crystal; space group; method; average volume per atom [Å3/atom]
magnesium mercury sulfide (MgHg2S3); P3m1; SevenNet-l3i5 (machine-learned potential); 25.8